Calculated properties

We ran r2SCAN+U on CeAsO3 (space group P21/m) and found that its magnetization M is 0.20 μ_B/atom.

We ran r2SCAN on La2CuAg2 (space group Amm2) and found that its E_f is -0.22 eV atom⁻¹.

When CaMnSbO6 (space group P-31c) is calculated with r2SCAN, the site-averaged Mn spin moment (incl. induced contributions) is 1.99 μB.

We ran r2SCAN+U on Cs3Li2UCl9 (space group P-3m1) and found that its m(U) is 1.88 μB.

When C12H10Br2FeN2O6 (space group P21/c) is calculated with r2SCAN+rVV10, the average electron effective mass is 7.20 mₑ.

When C10H13ClN2O4 (space group P21) is calculated with r2SCAN+rVV10 shifted to the HSE06 gap, the zero-frequency electronic refractive index is 1.72, the ε∞ is 2.95, the refractive index n (λ = 589 nm) is 1.76, the optical anisotropy Δn in the long-wavelength limit is 0.208, the birefringence value (Δn) at λ = 589 nm is 0.259 and the Abbe's number is 19.

When Rb2KLaBr6 (space group P21/c) is calculated with r2SCAN+rVV10, the closest La–Br contact distance is 2.93 Å, the closest K–Br contact distance is 3.17 Å and the closest Rb–Br contact distance is 3.39 Å.

We ran r2SCAN on Nd3UO6Cl3 (space group P63/m) and found that its O 2p orbital occupancy per atom is 4.7, its mean energy of the filled oxygen 2p states measured from the valence band edge is -2.67 eV, its Cl 3p orbital occupancy per atom is 5.4 and its mean energy of the filled chlorine 3p states measured from the valence band edge is -2.50 eV.

We ran r2SCAN on Na2AlSi3O8(OH) (space group P-1) and found that its average electron effective mass is 0.51 mₑ.

We ran r2SCAN+rVV10 on Na2SrAg2Sb2 (space group R-3m) and found that its average electron effective mass is 0.33 mₑ.

When the 237Np Mössbauer resonance in Rb2LiNpCl6 (space group C2/m) is calculated with r2SCAN, the isomeric shift of Np referred to NpAl2 is 29 mm/s.

When Yb(NO3)3 (space group P21/c) is calculated with r2SCAN+rVV10, the magnetization M is 0.00 μ_B/atom.

When MgMn5O7F (space group R3m) is calculated with HSE06, the max abs(m) in Mn atomic spheres is 4.24 μB and the max abs(m) in O atomic spheres is 0.21 μB.

When NiIn2TiO6 (space group R3) is calculated with r2SCAN+U, the K/G is 2.36, the vl is 6.62 km s⁻¹, the transverse speed of sound is 3.44 km s⁻¹, the Debye velocity is 3.86 km s⁻¹, the Debye temperature θD is 511 K and the minimum lattice thermal conductivity is 1.5 W m⁻¹ K⁻¹.

We ran r2SCAN + spin-orbit coupling on Y4OsCl4 (space group C2/c) and found that its magnitude of the valence-band spin splitting is 0.00 meV, its spin-splitting coefficient αVB is 0.00 eV Å, its conduction-band spin splitting Δc is 0.00 meV and its CB spin-splitting coefficient α is 0.00 eV Å.

We ran r2SCAN on TiPdCu4 (space group F-43m) and found that its cell volume per atom is 12.7 Å³ per atom.

When MgZr2Rh3 (space group Cmmm) is calculated with r2SCAN, the E_f is -0.81 eV atom⁻¹.

We ran r2SCAN on Sr2TbCu2GaO7 (space group Ima2) (remark: 4f levels left out; 4f moments left out) and found that its dE_g/dP is 1.9 meV/GPa, its computed band gap volume deformation potential is -0.23 eV, its computed slope of the minimum direct gap vs. ln(V/V0) is -0.43 eV, its fractional change in magnetic moment per fractional change in volume is 0.19 and its bulk modulus of elasticity is 125 GPa.

We ran r2SCAN on TbMnGe (space group Pnma) and found that its Tb 5d orbital occupancy per atom is 2.3, its EF-referenced center of mass of the occupied Tb 5d partial DOS is -2.27 eV, its Mn 3d orbital occupancy per atom is 5.5, its EF-referenced center of mass of the occupied Mn 3d partial DOS is -3.33 eV, its Ge 4s orbital occupancy per atom is 1.4 and its EF-referenced center of mass of the occupied Ge 4s partial DOS is -9.05 eV.

We ran r2SCAN+U shifted to the HSE06 gap on CaZn3V4O12 (space group P-1) and found that its zero-frequency electronic refractive index is 2.63, its ε∞ is 6.94, its refractive index n (λ = 589 nm) is 3.14, its optical anisotropy Δn in the long-wavelength limit is 0.223, its birefringence value (Δn) at λ = 589 nm is 0.408 and its optical absorption edge at 1 μm⁻¹ (direct transitions only) is 2.28 eV.

We ran r2SCAN+rVV10 shifted to the HSE06 gap on Rb2GeOSe2 (space group P-1) and found that its optical absorption edge at 1 μm⁻¹ (direct transitions only) is 3.59 eV, its computed excess of the optical onset over the energy gap is 0.30 eV, its optical absorption edge at 10 μm⁻¹ (direct transitions only) is 4.07 eV, its direct absorption coefficient at 589 nm is 0.00 per μm and its ideal solar cell efficiency for a 0.5 μm thick absorber with direct absorption only is 0.9 %.

When Sr2InTiS5 (space group Cmc21) is calculated with r2SCAN shifted to the HSE06 gap, the zero-frequency electronic refractive index is 2.28, the ε∞ is 5.20, the refractive index n (λ = 589 nm) is 2.39, the optical anisotropy Δn in the long-wavelength limit is 0.065, the birefringence value (Δn) at λ = 589 nm is 0.125 and the optical absorption edge at 1 μm⁻¹ (direct transitions only) is 2.53 eV.

When Ba2InGa3Sn4 (space group P-4m2) is calculated with r2SCAN, the E_f is -0.42 eV atom⁻¹.

We ran r2SCAN on BaCm(PO4)2 (space group C2/c) and found that its P 3p orbital occupancy per atom is 1.0, its EF-referenced center of mass of the occupied P 3p partial DOS is -4.94 eV, its O 2p orbital occupancy per atom is 5.0 and its EF-referenced center of mass of the occupied O 2p partial DOS is -2.63 eV.